When the Ta3W (110) surface (space group Cmcm) (terminated by TaW over 2 Ta) is calculated with r²SCAN, the surface energy γ is 3.21 J m⁻². When the (100) surface of TiPdGe (space group Pnma) (ending in Ti over Pd) is calculated with r²SCAN, the mean in-plane tensile surface stress is -2.0 N/m.